Calculated properties

compound	symmetry	method	result
C20H16N14Ni	#2	r2SCAN+rVV10	average net Bader charge per Ni atom 1.30 e; average net Bader charge per C atom 0.56 e; average net Bader charge per N atom -1.02 e; average net Bader charge per H atom 0.12 e
YAg6Al6	#71	r²SCAN	mean Bader basin volume V_Bader of Y 16.1 Å3; mean Bader basin volume V_Bader of Ag 22.2 Å3; mean Bader basin volume V_Bader of Al 12.7 Å3
MgIr2Ge2	#129	r²SCAN	Ir 5d electron count per atom (filled states) 8.2; Ir 5d-band center vs. EF (occupied states) -3.35 eV; Ge 4s electron count per atom (filled states) 1.4; Ge 4s-band center vs. EF (occupied states) -9.89 eV; Ge 4p electron count per atom (filled states) 2.9; Ge 4p-band center vs. EF (occupied states) -4.67 eV
C14H12Cl6Si2	#2	r2SCAN+rVV10	C44 4.5 GPa; C55 6.6 GPa; C66 5.3 GPa; C14 -1.3 GPa; C15 1.7 GPa; C16 -2.3 GPa
V8MoRu2	#12	r²SCAN	bulk elastic modulus 234 GPa
BaSr3In2	#26	r²SCAN	elastic shear modulus 10.4 GPa; elastic modulus 26.6 GPa; Poisson coefficient 0.28; density ρ 4.24 g/cc; bulk modulus (K) 18.9 GPa; universal anisotropy index A^U 0.84
CaLaAg4	Imm2	r²SCAN	C44 16.8 GPa; C55 21.2 GPa; C66 12.1 GPa
CaLa5S6	#12	r2SCAN+rVV10	EFG tensor eigenvalue Vzz for Ca -0.03 ×10²¹ V/m²